Simulation summary

β-Si3N4 (P63/m), As on Si's site, net spin 0 μB at charge -1 and 1 μB at charge -2 / DFT (r2SCAN) (remark: it has rearranged away from the named sites; one charge is never the lowest (negative U); such values missed their lab check) / emission FWHM at 0 K for hole capture in charge state -2 0.57 eV
monoclinic HfO2 (P21/c, monoclinic), hydrogen–nitrogen defect pair (H_{i}–N_{O}), O site with Hf coordination number 4 and average bond distance 2.20 Å, supercell moment 1 μB for charge -1, 0 μB for charge -2, metastable atomic arrangement for charge -1 / hybrid DFT (HSE06) (remark: one charge is never the lowest (negative U); the pair isn't bound at some charges; the host also self-traps holes; such values missed their lab check) / emission FWHM at 0 K for hole capture in charge state -2 0.55 eV
GaN, gallium-site gold, spin magnetic moments of 3 and 2 μB in charge states +1 and 0, respectively / DD-r2SCAN (remark: such values missed their lab check) / PL FWHM (0 K, electron capture, initial charge +1) 0.30 eV / emission FWHM at 0 K for hole capture in charge state 0 0.33 eV
zinc blende Si0.5Ge0.5, interstitial zinc atom, ordered-alloy cell, N↑ − N↓ equivalent to 1 μB with defect charge +1 and 0 μB with defect charge 0 / DFT (r2SCAN) (remark: such values missed their lab check) / PL FWHM (0 K, electron capture, initial charge +1) 0.05 eV / emission FWHM at 0 K for hole capture in charge state 0 0.05 eV
monoclinic ZrO2 (P21/c), vacancy of O, on the O site with 4 Zr neighbours at a mean 2.21 Å, net spin 1 μB at charge +1 and 0 μB at charge 0, in a metastable form at charge +1 / DD-r2SCAN (remark: the host also self-traps holes; such values missed their lab check) / emission FWHM at 0 K for hole capture in charge state 0 0.51 eV
Si, platinum–gallium defect pair (Pt_{Si}–Ga_{Si}), spin magnetic moments of 0 and 1 μB in charge states +1 and 0, respectively / DFT (r2SCAN) (remark: such values missed their lab check) / PL FWHM (0 K, electron capture, initial charge +1) 0.05 eV / emission FWHM at 0 K for hole capture in charge state 0 0.09 eV
4H-SiC, silicon-site osmium, at the k site of Si, total magnetic moment 2 μ_B for q = +2 and 1 μ_B for q = +1 / DFT (r2SCAN) (remark: such values missed their lab check) / PL FWHM (0 K, electron capture, initial charge +2) 0.34 eV
GaAs, vacancy–silicon defect pair (Vac_{As}–Si_{Ga}), spin magnetic moments of 0 and 1 μB in charge states 0 and -1, respectively / HISS (remark: the same atoms are lower as another defect; such values missed their lab check) / emission FWHM at 0 K for hole capture in charge state -1 0.14 eV
hexagonal La2O3 (P-3m1), vacancy of O, on the O site with 6 La neighbours at a mean 2.73 Å, net spin 0 μB at charge +2 and 1 μB at charge +1, in a metastable form at charge +2 / DD-r2SCAN (remark: such values missed their lab check) / PL FWHM (0 K, electron capture, initial charge +2) 0.44 eV
α-quartz SiO2, silicon-site mercury, total spin moment of 1 μB in the -1 charge state and 0 μB in the -2 charge state, with a metastable structure in the -1 charge state / DFT (r2SCAN) (remark: such values missed their lab check) / PL FWHM (0 K, electron capture, initial charge -1) 0.53 eV / emission FWHM at 0 K for hole capture in charge state -2 0.52 eV
C (Fd-3m, cubic), copper substitutional, spin magnetic moments of 2 and 3 μB in charge states +1 and 0, respectively / HISS (remark: the spin is unsure; such values missed their lab check) / PL FWHM (0 K, electron capture, initial charge +1) 0.21 eV / emission FWHM at 0 K for hole capture in charge state 0 0.21 eV
α-Al2O3 (R-3c), P on Al's site, net spin 1 μB at charge -1 and 0 μB at charge -2 / HISS (remark: such values missed their lab check) / emission FWHM at 0 K for hole capture in charge state -2 0.62 eV
beta-Ga2O3, gallium-site lithium, Ga site with O coordination number 4 and average bond distance 1.84 Å, supercell moment 1 μB for charge -1, 0 μB for charge -2, metastable atomic arrangement for charge -2 / DD-r2SCAN (remark: such values missed their lab check) / PL FWHM (0 K, electron capture, initial charge -1) 0.62 eV
Ge, chromium substitutional, spin magnetic moments of 2 and 3 μB in charge states 0 and -1, respectively / HISS (remark: may be a broken-symmetry spin state; such values missed their lab check) / emission FWHM at 0 K for hole capture in charge state -1 0.09 eV
InGaZnO4 (P2/m), vacancy of Ga next to interstitial H, with its cations ordered, net spin 1 μB at charge -1 and 0 μB at charge -2 / DFT (r2SCAN) (remark: one charge is never the lowest (negative U); such values missed their lab check) / PL FWHM (0 K, electron capture, initial charge -1) 0.36 eV
Si2N2O (Cmc21), vacancy of O, net spin 1 μB at charge -1 and 0 μB at charge -2 / HISS (remark: a lower electronic state was found; such values missed their lab check) / emission FWHM at 0 K for hole capture in charge state -2 0.78 eV
wurtzite AlN (P63mc), N on Al's site, net spin 0 μB at charge 0 and 1 μB at charge -1, in a metastable form at charge 0 / DD-r2SCAN (remark: a lower electronic state was found; such values missed their lab check) / PL FWHM (0 K, electron capture, initial charge 0) 0.60 eV / emission FWHM at 0 K for hole capture in charge state -1 0.57 eV
ordered Hf0.5Zr0.5O2 (Pc, monoclinic), hafnium-site cobalt, spin magnetic moments of 4 and 3 μB in charge states -1 and -2, respectively / DFT (r2SCAN) (remark: the host also self-traps holes; such values missed their lab check) / emission FWHM at 0 K for hole capture in charge state -2 0.45 eV